Simulation summary

r2SCAN run on Ca2AgAu4Si3 (space group P-4m2) finished: total DOS at the Fermi energy calculated with SOC = 0.34 per eV per atom
r2SCAN run on Ni2Rh6Pt (space group C2/m) finished: total DOS at the Fermi energy calculated with SOC = 1.29 per eV per atom, cohesive energy with SOC = 5.08 eV atom⁻¹
r2SCAN run on LaPtCuGe2 (space group I-4m2) finished: total DOS at the Fermi energy calculated with SOC = 0.37 per eV per atom
r2SCAN run on HfZrCu2Ga2 (space group P-6m2) finished: total DOS at the Fermi energy calculated with SOC = 0.23 per eV per atom